orthorhombic strontium rhodium oxide Sr₂RhO₅ [Pna2₁]
functional: LDA+U
spin-spiral twist rate from the generalised Bloch theorem: 382 ° per nm

triclinic BiTiSiO₅ [P1̄]
functional: r2SCAN+U+rVV10
maximum atomic magnetic moment μ_max: 0.68 μ_B
μ0M: 0.00 T
energy of the lowest non-ferromagnetic order relative to the ferromagnetic state: -2 meV per magnetic atom